{"compound": "WOCl2* → WCl2* + O* on the Si-terminated tetragonal WSi2(112) surface", "method": "r2SCAN+rVV10//rev-vdW-DF2", "remark": "this method puts whole depositions too far uphill; the surface itself rearranges", "energy of reaction with all species adsorbed separately [eV]": -0.64}